{"formula": "Ge(100)-2×1 saturated with one SH and one H per dimer (SH groups aligned on one side of the row)", "case": "band of the torsion of CH3 bonded to N (mixed with the skeletal bend at Hf bonded to three N and S; 2 modes per cell) at the reacting site after the step S-H* + Hf(NMe2)4 → S-Hf(NMe2)3* + HNMe2, 1.3 nm² cell", "xc": "rev-vdW-DF2", "remark": "not checked against measurements; the product may have lower forms", "infrared intensity (per cell, field normal to the surface) [km/mol]": 0.4}
{"formula": "amorphous SiO2 with 4.1 OH/nm²", "case": "band of the torsion of CH3 bonded to C (one mode per cell) at the reacting site after the step O-H* + SiMe3(NEt2) → O-SiMe2(NEt2)* + CH4, 1.5 nm² cell", "xc": "GGA-PBEsol", "remark": "not checked against measurements; one small patch, and a learned potential made the glass; the product may have lower forms; less sure, as it couples to atoms that were held; rough, from few k-points", "infrared intensity (per cell, summed over both in-plane directions) [km/mol]": 8.6}
{"formula": "adsorbate-free Ru(0001)", "case": "band of the rock of CH3 bonded to N (the highest in wavenumber of 3 such; one mode per cell) at the reacting site before the step NMe2* + H* → HNMe2 (earlier: HNMe2 dissociates at a bond to H), 1.0 nm² cell", "xc": "r2SCAN+rVV10", "remark": "not checked against measurements", "infrared intensity (per cell, field normal to the surface) [km/mol]": 3.4}
{"formula": "hydroxylated α-Al2O3(1-102) surface with 4.1 terminal and 4.1 bridging OH groups per nm²", "case": "band of the bend of OH bonded to three Al (the higher in wavenumber of 2 such; 3 modes per cell) at the reacting site before the step O-H* + SiMe3(NMe2) → O-SiMe3* + HNMe2, 1.2 nm² cell", "xc": "GGA-PBEsol", "remark": "not checked against measurements", "infrared intensity (per cell, field normal to the surface) [km/mol]": 12}
{"formula": "amorphous InGaZnO4 with 6.9 OH per nm²", "case": "band of the bend of OH bonded to Ga and In (mixed with the Si-O stretch of O bonded to Ga and Si; the higher in wavenumber of 2 such; one mode per cell) at the reacting site after the step O-SiH2(NHtBu)* + H2O → O-SiH2(OH)* + tBuNH2 (earlier: SiH2(NHtBu)2 binds at O-H and loses NHtBu as tBuNH2), 1.2 nm² cell", "xc": "r2SCAN+rVV10", "remark": "not checked against measurements; one small patch, and a learned potential made the glass; the product may have lower forms", "infrared intensity (per cell, field normal to the surface) [km/mol]": 23}
{"formula": "(0001) surface of β-Si3N4 bearing 6.0 OH and 6.0 NH per square nanometer", "case": "band of the antisymmetric Hf-N stretch of N bonded to two C and Hf (mixed with the rock of CH3 bonded to N; symmetric N-C stretch of CH3 bonded to N; 2 modes per cell) at the reacting site after the step O-H* + Hf(NMe2)4 → O-Hf(NMe2)3* + HNMe2, 1.5 nm² cell", "xc": "GGA-PBEsol", "remark": "not checked against measurements; the product may have lower forms; rough, from few k-points", "infrared intensity (per cell, summed over both in-plane directions) [km/mol]": 73}
{"formula": "bare Ir(111)", "case": "band of the up-and-down vibration of H bonded to three Ir (mixed with the in-plane vibration of H bonded to three Ir; one mode per cell) at the reacting site before the step SiH3* → SiH2* + H* (earlier: SiH4 dissociates at its bond to H), 1.0 nm² cell", "xc": "r2SCAN+rVV10", "remark": "not checked against measurements; one H had left the Si atom beforehand, which the equation doesn't show", "infrared intensity (per cell, field normal to the surface) [km/mol]": 0.4}
{"formula": "bare Si(100), with buckled dimers (p(2×2))", "case": "band of the N-C stretch of CH3 bonded to N (mixed with the C-C stretch of CH3 bonded to C; the lower in wavenumber of 2 such; 3 modes per cell) at the reacting site after the step Hf(NEtMe)4 → Hf(NEtMe)3* + NEtMe*, 1.2 nm² cell", "xc": "r2SCAN+rVV10", "remark": "not checked against measurements; the product may have lower forms", "infrared intensity (per cell, field normal to the surface) [km/mol]": 18}